{"compound": "gas-phase dissociation SiH2(nBu)⁺ → SiH(nBu)⁺ + H", "method": "ωB97M-V//ωB97X-D3(BJ)", "remark": "not checked against measurements", "0 K dissociation energy [eV]": 3.77}
{"compound": "gas-phase fragmentation [Cu(O2CH)]⁺ → Cu⁺ + O2CH", "method": "ωB97M-V//ωB97X-D3(BJ)", "remark": "not checked against measurements; the double hybrid and the other functionals disagree", "0 K dissociation energy [eV]": 2.39}
{"compound": "the gas-phase dissociation MoOCl(OMe)⁻ → MoO(OMe)⁻ + Cl", "method": "ωB97M-V//ωB97X-D3(BJ)", "remark": "not checked against measurements", "0 K dissociation energy [eV]": 4.89}
{"compound": "gas-phase dissociation SiH(NEt2)⁻ → Si(NEt2) + H⁻", "method": "ωB97M-V//ωB97X-D3(BJ)", "remark": "not checked against measurements; more diffuse functions might bind the anion more", "0 K dissociation energy [eV]": 2.51}
{"compound": "dissociation of gaseous InHFCl⁺ into InHCl and F⁺", "method": "ωB97M-V//ωB97X-D3(BJ)", "remark": "not checked against measurements", "0 K dissociation energy [eV]": 11.27}
{"compound": "gas-phase dissociation BCpCl2⁻ → BCpCl⁻ + Cl", "method": "ωB97M-V//ωB97X-D3(BJ)", "remark": "not checked against measurements", "0 K dissociation energy [eV]": 4.15}
{"compound": "gas-phase reaction TeOF3⁻ → TeF3⁻ + O", "method": "ωB97M-V//ωB97X-D3(BJ)", "remark": "not checked against measurements", "0 K dissociation energy [eV]": 4.55}
{"compound": "anion dissociation (SF3Br⁻ → SF3 + Br⁻, gas phase)", "method": "ωB97M-V//ωB97X-D3(BJ)", "remark": "not checked against measurements", "0 K dissociation energy [eV]": 0.99}
{"compound": "the gas-phase dissociation ZrH3Cl⁻ → ZrH2Cl⁻ + H", "method": "ωB97M-V//ωB97X-D3(BJ)", "remark": "not checked against measurements; a ground state's spin is unsure", "0 K dissociation energy [eV]": 3.19}
{"compound": "the gas-phase dissociation SnCl2(OH)2⁺ → SnCl(OH)2⁺ + Cl", "method": "ωB97M-V//ωB97X-D3(BJ)", "remark": "not checked against measurements", "0 K dissociation energy [eV]": 1.06}
{"compound": "removal of one neutral hydrogen atom from SiH3(NC4H8)⁺ in vacuum to leave SiH2(NC4H8)⁺", "system": "ligand: pyrrolidino", "method": "ωB97M-V//ωB97X-D3(BJ)", "remark": "not checked against measurements", "0 K dissociation energy [eV]": 2.10}
{"compound": "reaction NiOCl⁺(g, rearranged) → NiO(g) + Cl⁺(g)", "method": "ωB97M-V//ωB97X-D3(BJ)", "remark": "not checked against measurements; unsure, as CCSD(T) disagrees; spin-contaminated; lacks the spin-orbit correction", "0 K dissociation energy [eV]": 6.18}
{"compound": "anion dissociation (GeH(GeH3)⁻ → Ge(GeH3) + H⁻, gas phase)", "method": "ωB97M-V//ωB97X-D3(BJ)", "remark": "not checked against measurements", "0 K dissociation energy [eV]": 3.66}
{"compound": "gas-phase dissociation SiMe2(iPr)⁺ → SiMe2⁺ + iPr", "method": "ωB97M-V//ωB97X-D3(BJ)", "remark": "not checked against measurements", "0 K dissociation energy [eV]": 4.02}
{"compound": "the gas-phase dissociation HfHCl3⁺ → HfCl3 + H⁺", "method": "ωB97M-V//ωB97X-D3(BJ)", "remark": "not checked against measurements", "0 K dissociation energy [eV]": 6.01}
{"compound": "gas-phase reaction SnBrI⁻ → SnBr⁻ + I", "method": "ωB97M-V//ωB97X-D3(BJ)", "remark": "not checked against measurements", "0 K dissociation energy [eV]": 3.03}
{"compound": "gas-phase dissociation MoMeF5⁺ (rearranged) → MoF5⁺ + CH3", "method": "ωB97M-V//ωB97X-D3(BJ)", "remark": "not checked against measurements", "0 K dissociation energy [eV]": 2.85}
{"compound": "gas-phase dissociation Sc(OMe)3⁻ → Sc(OMe)2⁻ + OCH3", "method": "ωB97M-V//ωB97X-D3(BJ)", "remark": "not checked against measurements", "0 K dissociation energy [eV]": 4.35}
{"compound": "formation of the OH⁻ fragment ion from gas-phase SeO2(OH)⁻ by neutral loss of SeO2", "method": "ωB97M-V//ωB97X-D3(BJ)", "remark": "not checked against measurements", "0 K dissociation energy [eV]": 3.27}
{"compound": "anion dissociation (CHF2CF2⁻ → C2HF3 + F⁻, gas phase)", "system": "parent molecule: 1,1,2,2-tetrafluoroethyl radical", "method": "ωB97M-V//ωB97X-D3(BJ)", "remark": "not checked against measurements", "0 K dissociation energy [eV]": 0.86}
{"compound": "the gas-phase dissociation ZrI4⁺ → ZrI3⁺ + I", "method": "ωB97M-V//ωB97X-D3(BJ)", "remark": "not checked against measurements; includes a large, rough spin-orbit shift", "0 K dissociation energy [eV]": 1.46}
{"compound": "gas-phase dissociation As(NMe2)⁻ → As + NMe2⁻", "method": "ωB97M-V//ωB97X-D3(BJ)", "remark": "not checked against measurements", "0 K dissociation energy [eV]": 2.58}
{"compound": "anion dissociation (MoCl4I⁻ → MoCl4 + I⁻, gas phase)", "method": "ωB97M-V//ωB97X-D3(BJ)", "remark": "not checked against measurements", "0 K dissociation energy [eV]": 1.84}
{"compound": "anion dissociation (TeO2Cl⁻ → TeOCl + O⁻, gas phase)", "method": "ωB97M-V//ωB97X-D3(BJ)", "remark": "not checked against measurements", "0 K dissociation energy [eV]": 5.27}
{"compound": "gas-phase dissociation InMe2(OH2)⁺ → InMe2 + H2O⁺", "method": "ωB97M-V//ωB97X-D3(BJ)", "remark": "not checked against measurements", "0 K dissociation energy [eV]": 7.64}
{"compound": "the gas-phase dissociation Sb(OMe)2⁺ → Sb(OMe) + OCH3⁺ (rearranged)", "method": "ωB97M-V//ωB97X-D3(BJ)", "remark": "not checked against measurements", "0 K dissociation energy [eV]": 2.99}
{"compound": "the gas-phase dissociation Ga(dmae)⁺ → Ga + dmae⁺ (rearranged)", "system": "dmae: 2-dimethylaminoethoxo", "method": "ωB97M-V//ωB97X-D3(BJ)", "remark": "not checked against measurements", "0 K dissociation energy [eV]": 1.64}
{"compound": "Se⁺ + Cl dissociation channel of isolated SeCl⁺", "method": "ωB97M-V//ωB97X-D3(BJ)", "remark": "not checked against measurements", "0 K dissociation energy [eV]": 3.10}
{"compound": "gas-phase dissociation Zr(NCO)(OMe)3⁻ → Zr(OMe)3⁻ + NCO", "method": "ωB97M-V//ωB97X-D3(BJ)", "remark": "not checked against measurements", "0 K dissociation energy [eV]": 5.02}
{"compound": "gas-phase dissociation ZnCl(iPr-amd)⁻ → ZnCl + iPr-amd⁻", "system": "iPr-amd: N,N'-diisopropylacetamidinato", "method": "ωB97M-V//ωB97X-D3(BJ)", "remark": "not checked against measurements", "0 K dissociation energy [eV]": 2.05}
{"compound": "dissociation of gaseous LuI3⁺ into LuI2 and I⁺", "method": "ωB97M-V//ωB97X-D3(BJ)", "remark": "not checked against measurements; includes a large, rough spin-orbit shift", "0 K dissociation energy [eV]": 4.85}
{"compound": "gas-phase reaction AsOF⁻ → AsF⁻ + O", "method": "ωB97M-V//ωB97X-D3(BJ)", "remark": "not checked against measurements", "0 K dissociation energy [eV]": 5.73}